Computed values

* In-Ga-Zn oxide (amorphous, 2:1:3 metal atomic ratio), O atom (of those within 4 Å) whose 1s level changes most at interstitial H (charge -1): HSE06 ΔSCF on r2SCAN geometries (remark: not checked against measurements; a learned potential made the glass; some sites aren't minima in HSE06; some sites include a lasting rearrangement of the glass; most sites probably have a lower form) scatter (1σ) of the core-level O 1s binding-energy shift (over 8 sites) 0.28 eV
* indium gallium oxide (amorphous, 1 In per 5 Ga), O atom (of those within 4 Å) whose 1s level changes most at interstitial H (charge -1): LAK ΔSCF on r2SCAN geometries (remark: not checked against measurements; a learned potential made the glass; some sites include a lasting rearrangement of the glass; most sites probably have a lower form) scatter (1σ) of the core-level O 1s binding-energy shift (over 8 sites) 0.40 eV
* In-Ga-Zn oxide (amorphous, 5:1:6 metal atomic ratio), O atom (of those within 4 Å) whose 1s level changes most at interstitial H (charge -1): LAK ΔSCF on r2SCAN geometries (remark: not checked against measurements; a learned potential made the glass; some sites include a lasting rearrangement of the glass; most sites probably have a lower form) scatter (1σ) of the core-level O 1s binding-energy shift (over 16 sites) 0.39 eV
* In-Ga-Zn oxide (amorphous, 10:1:1 metal atomic ratio), hydroxyl's O at interstitial H (charge +1): r2SCAN ΔSCF (remark: a learned potential made the glass; some sites aren't minima in HSE06; some sites include a lasting rearrangement of the glass) scatter (1σ) of the core-level O 1s binding-energy shift (over 15 sites) 0.46 eV
* indium gallium oxide (amorphous, 1 In per 2 Ga), O atom (of those within 4 Å) whose 1s level changes most at an O vacancy (charge +2): HSE06 ΔSCF on r2SCAN geometries (remark: not checked against measurements; a learned potential made the glass; some sites include a lasting rearrangement of the glass) scatter (1σ) of the core-level O 1s binding-energy shift (over 8 sites) 0.53 eV
* In-Ga-Zn oxide (amorphous, 1:3:6 metal atomic ratio), hydroxyl's O at interstitial H (charge -1; with two electrons trapped on metals): LAK ΔSCF on r2SCAN geometries (remark: a learned potential made the glass; some sites may ionize in a larger cell; some sites include a lasting rearrangement of the glass; most sites are probably less stable than at charge +1) scatter (1σ) of the core-level O 1s binding-energy shift (over 16 sites) 0.60 eV
* amorphous In-Zn oxide (In:Zn = 1:5), O atom (of those within 4 Å) whose 1s level changes most at an O vacancy holding one H (charge -1; with two electrons trapped on metals): HSE06 ΔSCF on r2SCAN geometries (remark: not checked against measurements; a learned potential made the glass; most sites may ionize in a larger cell; most sites are probably less stable than at charge +1) scatter (1σ) of the core-level O 1s binding-energy shift (over 5 sites) 0.27 eV
* In-Ga-Zn oxide (amorphous, 2:3:1 metal atomic ratio), O atom (of those within 4 Å) whose 1s level changes most at an O vacancy holding one H (charge +1): LAK ΔSCF on r2SCAN geometries (remark: not checked against measurements; a learned potential made the glass; some sites include a lasting rearrangement of the glass) scatter (1σ) of the core-level O 1s binding-energy shift (over 6 sites) 0.35 eV
* amorphous Ga-Zn oxide (Ga:Zn = 5:1), hydroxyl's O at interstitial H (charge +1): r2SCAN ΔSCF (remark: a learned potential made the glass; some sites include a lasting rearrangement of the glass) scatter (1σ) of the core-level O 1s binding-energy shift (over 8 sites) 0.31 eV
* In-Ga-Zn oxide (amorphous, 1:2:1 metal atomic ratio), O atom (of those within 4 Å) whose 1s level changes most at an O vacancy holding one H (charge -1; with two electrons trapped on metals): r2SCAN ΔSCF (remark: not checked against measurements; a learned potential made the glass; some sites may ionize in a larger cell; some sites aren't minima in HSE06; some sites include a lasting rearrangement of the glass; most sites are probably less stable than at charge +1) scatter (1σ) of the core-level O 1s binding-energy shift (over 12 sites) 0.38 eV
* In-Ga-Zn oxide (amorphous, 3:1:2 metal atomic ratio), O atom (of those within 4 Å) whose 1s level changes most at interstitial H (charge -1): LAK ΔSCF on r2SCAN geometries (remark: not checked against measurements; a learned potential made the glass; some sites aren't minima in HSE06; some sites include a lasting rearrangement of the glass; most sites probably have a lower form) scatter (1σ) of the core-level O 1s binding-energy shift (over 22 sites) 0.32 eV
* gallium zinc oxide (amorphous, 1 Ga per 1 Zn), hydroxyl's O at interstitial H (charge -1; with two electrons trapped on metals): LAK ΔSCF on r2SCAN geometries (remark: a learned potential made the glass; some sites may ionize in a larger cell; most sites include a lasting rearrangement of the glass; most sites are probably less stable than at charge +1) scatter (1σ) of the core-level O 1s binding-energy shift (over 8 sites) 0.30 eV
* In-Ga-Zn oxide (amorphous, 1:4:1 metal atomic ratio), hydroxyl's O at interstitial H (charge +1): r2SCAN ΔSCF (remark: a learned potential made the glass; some sites include a lasting rearrangement of the glass) scatter (1σ) of the core-level O 1s binding-energy shift (over 8 sites) 0.41 eV
* amorphous In-Zn oxide (In:Zn = 5:1), O atom (of those within 4 Å) whose 1s level changes most at an O vacancy holding one H (charge +1): r2SCAN ΔSCF (remark: not checked against measurements; a learned potential made the glass) scatter (1σ) of the core-level O 1s binding-energy shift (over 6 sites) 0.33 eV
* amorphous In-Zn oxide (In:Zn = 1:2), O atom (of those within 4 Å) whose 1s level changes most at interstitial H (charge -1): r2SCAN ΔSCF (remark: not checked against measurements; a learned potential made the glass; some sites may ionize in a larger cell; some sites aren't minima in HSE06; some sites include a lasting rearrangement of the glass; most sites probably have a lower form) scatter (1σ) of the core-level O 1s binding-energy shift (over 8 sites) 0.29 eV
* In-Ga-Zn oxide (amorphous, 2:1:2 metal atomic ratio), O atom (of those within 4 Å) whose 1s level changes most at an O vacancy holding one H (charge -1; with two electrons trapped on metals): LAK ΔSCF on r2SCAN geometries (remark: not checked against measurements; a learned potential made the glass; most sites may ionize in a larger cell; some sites aren't minima in HSE06; some sites include a lasting rearrangement of the glass; most sites are probably less stable than at charge +1) scatter (1σ) of the core-level O 1s binding-energy shift (over 10 sites) 0.55 eV
* In-Ga-Zn oxide (amorphous, 4:2:3 metal atomic ratio), hydroxyl's O at an O vacancy holding two H (charge +2): r2SCAN ΔSCF (remark: a learned potential made the glass) scatter (1σ) of the core-level O 1s binding-energy shift (over 6 sites) 0.33 eV
* amorphous Ga-Zn oxide (Ga:Zn = 1:5), hydroxyl's O at interstitial H (charge +1): LAK ΔSCF on r2SCAN geometries (remark: a learned potential made the glass; some sites include a lasting rearrangement of the glass) scatter (1σ) of the core-level O 1s binding-energy shift (over 8 sites) 0.31 eV
* a-InGaZnO$_4$ at a low density of 4.75 g/cm³, O atom (of those within 4 Å) whose 1s level changes most at an O vacancy holding one H (charge -1; with two electrons trapped on metals): LAK ΔSCF on r2SCAN geometries (remark: not checked against measurements; a learned potential made the glass; some sites may ionize in a larger cell; some sites aren't minima in HSE06; some sites include a lasting rearrangement of the glass; most sites are probably less stable than at charge +1) scatter (1σ) of the core-level O 1s binding-energy shift (over 24 sites) 0.40 eV
* indium gallium oxide (amorphous, 2 In per 1 Ga), O atom (of those within 4 Å) whose 1s level changes most at an O vacancy (charge +2): HSE06 ΔSCF on r2SCAN geometries (remark: not checked against measurements; a learned potential made the glass; some sites aren't minima in HSE06; some sites include a lasting rearrangement of the glass) scatter (1σ) of the core-level O 1s binding-energy shift (over 7 sites) 0.39 eV